Calculated properties

BEEF-vdW gives RhCuZn4 in C2/m, monoclinic an electronic density of states near the Fermi level (within about 0.2 eV) of 0.357 states/eV per atom.